diffusion of the Sc self-interstitial along the Σ3 (112)[1-10] symmetric tilt grain boundary in L12 Al3Sc | RPBE (remark: not checked against measurements; a path might leave an antisite behind; may depend on the cell's width; the defect's lowest form includes an antisite, and might come apart) | migration barrier along the easiest direction, referenced to bulk: 1.30 eV | migration barrier in the easiest direction minus the bulk's, plus the segregation energy: -1.71 eV
diffusion of the pair of substitutional S and a vacancy on Ru sites along the coincidence interface of RuAl(110) with Si-terminated 3C-SiC(111), matched at 13:20 surface cells, rotated by 16.1°, SiC strained by 0.8% and -1.3% | RPBE (remark: the same calculation in r2SCAN missed its lab check; an idealized interface; the defect's lowest form includes an antisite, and might come apart; a path might leave an antisite behind) | migration barrier along the easiest direction, referenced to bulk: 1.40 eV | migration barrier in the easiest direction minus the bulk's, plus the segregation energy: -0.07 eV
diffusion of the Co vacancy along the coincidence interface of B20 CoSi(001) with two sheets of graphene, matched at 4:15 surface cells, rotated by 15°, graphene strained by 0.8% and -3% | RPBE+D4 (remark: the same calculation in r2SCAN missed its lab check; an idealized interface; not relaxed in its magnetic state; its electronic state is unsure; its dispersion energy is unsure; the saddle's electronic state is unsure; the interface was relaxed in a higher electronic state) | migration barrier along the easiest direction, referenced to bulk: -1.37 eV | migration barrier in the easiest direction minus the bulk's, plus the segregation energy: -2.05 eV
diffusion of the interstitial C along the Σ3 (112)[1-10] symmetric tilt grain boundary in fluorite CoSi2 | r2SCAN (remark: not checked against measurements; some host atoms leave their sites in the lowest form; the defect's lowest form includes an antisite, and might come apart) | migration barrier along the easiest direction, referenced to bulk: -0.40 eV | migration barrier in the easiest direction minus the bulk's, plus the segregation energy: -1.11 eV
diffusion of the pair of substitutional Al and a vacancy on Ta sites along the (11-22) twin boundary in WC-type TaN | RPBE (remark: not checked against measurements; not relaxed in its magnetic state) | migration barrier along the easiest direction, referenced to bulk: -0.65 eV | migration barrier in the easiest direction minus the bulk's, plus the segregation energy: -3.35 eV